Task: estimate the DFT-LDA result for ZnAg5 (P4/mmm).
Answer: atomic volume 15.6 A^3/atom